Computed values

crystal & symmetry & case & method & remark & Huang–Rhys S of the final charge state -2 after a vertical transition at the geometry of charge state -3 & energy of the effective phonon mode at charge -2, 1D configuration coordinate for the -2/-3 transition [meV] & Huang–Rhys S of the final charge state -3 after a vertical transition at the geometry of charge state -2 & energy of the effective phonon mode at charge -3, 1D configuration coordinate for the -2/-3 transition [meV] & free-to-bound emission linewidth at 0 K (hole capture in charge state -3) [eV] \\
\hline
beta-Si3N4 & P63/m & Se on N's site, on the N site with 3 Si neighbours at a mean 1.74 Å, net spin 1 μB at charge -2 and 0 μB at charge -3 & DD-r2SCAN & it has rearranged away from the named sites; one charge is never the lowest (negative U); one vibration describes it poorly; such values missed their lab check & 45 & 30 & 30 & 31 & 0.47 \\